Computed values

Ca2Bi2(PO4)3Cl (#1) was studied in r²SCAN+rVV10, where its mass that the first step gives off as O2 equals 2.0 %. Zn2AuInO4 (#160) (species: O2, start: crystal) was studied in DFT (r2SCAN), where its mass that the first step gives off as O2 equals 1.6 %. CaBi2O4 (#12) was studied in r²SCAN+rVV10, where its mass that the first step gives off as O2 equals 2.3 %. CaSn2O4 (#74) was studied in DFT (r2SCAN), where its mass that the first step gives off as O2 equals 4.7 %. Within r²SCAN+rVV10, Sn2PO4 (P-3) is found to have a mass that the first step gives off as O2 of 19.3 %.